At the DFT-r2SCAN level, Sr2ScS3 (P-3m1) shows a real relative permittivity (n² − k²) at 633 nm of 0.72 and an ε2 at 633 nm of 1.1.
According to r2SCAN+rVV10, YBi2 (Pnma) has a DOS at the Fermi level (SOC included) of 0.47 per eV per atom.